Gd2TiO5 in Pnma, (210) surface by r2SCAN+U → H adsorption energy at an anion site 0.63 eV
(100) tetragonal FeTiTaO6 surface in P4_2nm, on: anion by r2SCAN+U → H adsorption energy at an anion site -1.16 eV
(10-2) triclinic Ni2V4O9 surface in P-1, on: anion by r2SCAN+U → H adsorption energy at an anion site -0.75 eV
(001) triclinic WTe3O12 surface in P-1 by r2SCAN → H adsorption energy at an anion site -2.33 eV
Mg4VO5 in I4/m, (001) surface by r2SCAN+U → H adsorption energy at an anion site 1.67 eV
xanthiosite (nickel arsenate) in P2_1/c, (011) surface plane, on: anion by r2SCAN+U → H adsorption energy at an anion site -0.15 eV
(101) monoclinic Li5Fe7O12 surface in C2 by r2SCAN+U → H adsorption energy at an anion site -0.58 eV
(11-20) manganese titanate-II surface by r2SCAN+U → H adsorption energy at an anion site -0.02 eV
(021) orthorhombic NiPt3O6 surface in Cmmm by r2SCAN+U → H adsorption energy at an anion site -1.32 eV
(0001) rosiaite-type manganese antimonate surface by r2SCAN → H adsorption energy at an anion site 0.60 eV
cubic barium nickel tungstate (Ba2NiWO6) in Fm-3m, (100) surface plane, on: anion by r2SCAN+U → H adsorption energy at an anion site 0.03 eV
(100) manganese aluminate spinel surface in Fd-3m by r2SCAN+U → H adsorption energy at an anion site -0.05 eV
(023) orthorhombic MgV2O5 surface in Cmcm by r2SCAN+U+rVV10 → H adsorption energy at an anion site -0.74 eV
(001) orthorhombic Bi2Ga4O9 surface in Pbam, on: anion by r2SCAN → H adsorption energy at an anion site 0.00 eV
(100) Rh2O3(II)-type ferric oxide surface by r2SCAN+U → H adsorption energy at an anion site -0.76 eV
(11-20) rhombohedral Ba2BiSbO6 surface in R-3 by r2SCAN → H adsorption energy at an anion site -0.54 eV
(100) monoclinic Sr4Cu2O7 surface in P2_1/c by r2SCAN → H adsorption energy at an anion site -1.34 eV
(010) monoclinic YMnW2O8 surface in Pc, on: anion by r2SCAN+U → H adsorption energy at an anion site 0.02 eV
(201) orthorhombic BaYFe2O5 surface in Pmma by r2SCAN+U → H adsorption energy at an anion site -0.48 eV
orthorhombic magnesium orthovanadate (Mg3V2O8) in Cmce, (110) surface plane by r2SCAN → H adsorption energy at an anion site 0.08 eV
(100) monoclinic Pb2Ti3O8 surface in C2/m by r2SCAN+U → H adsorption energy at an anion site 0.43 eV
stetindite (cerium(IV) silicate), (100) surface plane by r2SCAN → H adsorption energy at an anion site -1.29 eV
(001) tetragonal Ba4Mo3O10 surface in I4/mmm by r2SCAN+U → H adsorption energy at an anion site 0.15 eV
(112) tetragonal Cd6FeO8 surface in I4/mmm by r2SCAN → H adsorption energy at an anion site -2.00 eV